Simulation summary

formula  space group  case  method  remark  result
tetragonal Nb4N3  I4/mmm, no. 139  solute Zn atoms, chemical potentials bounded by the elemental phases or spontaneous vacancy formation, competing compounds not considered  RPBE on r²SCAN geometries  the same calculation in r2SCAN missed its lab check  equilibrium Ea for Nb-vacancy-assisted diffusion from the ground-state site, Nb-rich 4.51 eV; activation energy for Nb-vacancy-mediated diffusion at equilibrium under N-rich conditions, referenced to the most stable site 3.14 eV
cubic NbC  Fm-3m, no. 225  solute Ta atoms, chemical potentials bounded by the elemental phases or spontaneous vacancy formation, competing compounds not considered  optB86b-vdW on r²SCAN geometries  the same calculation in r2SCAN missed its lab check; this route is in doubt  equilibrium Ea for Nb-vacancy-assisted diffusion from the ground-state site, Nb-rich 8.80 eV; activation energy for Nb-vacancy-mediated diffusion at equilibrium under C-rich conditions, referenced to the most stable site 8.67 eV